Simulation summary

intermetallic MnNi₄Zn₃ in R3̄m, rhombohedral by r2SCAN (remark: metallic, and in good metals electrons carry most of the heat) => bulk/shear modulus ratio 2.44, longitudinal sound velocity 5.44 km s⁻¹, v_t 2.80 km s⁻¹, average sound speed v_avg 3.14 km s⁻¹, Θ_D 411 K, κ_ph,min 1.2 W/m·K